First-principles data

We ran SCC-DFTB+LJ (tight binding) on C4H10 (space group P21/c) (at 2 GPa) (remark: doubtful) and found that its average electron effective mass is 1.06 m₀.
When Ruddlesden-Popper Sr2SnO4 (space group I4/mmm) (at 6 GPa) is calculated with vdW-DF-cx, the average electron effective mass is 0.36 m₀.
When InGeO3 (space group P-31m, trigonal) is calculated with PBEsol+D3, the average electron effective mass is 0.23 m₀.
When Mg2SrP2O8 (space group R3m, rhombohedral) is calculated with r²SCAN-L, the average electron effective mass is 0.48 m₀.
We ran r2SCAN on Cs2SiH6 (space group Fm-3m, cubic) (uniaxial [001] strain of -2%) and found that its average electron effective mass is 0.44 m₀.
We ran HSE06 on double perovskite YBa2SbO6 (+6.75% shear, axes [110] and [001]) and found that its average electron effective mass is 0.40 m₀.
We ran r²SCAN+D3(BJ) on C10H10O4S2 (space group P-1, triclinic) and found that its average electron effective mass is 1.65 m₀.
When CaB2O4 (space group I4/m, tetragonal) is calculated with r²SCAN+D3(BJ) (remark: doubtful), the average electron effective mass is 1.26 m₀.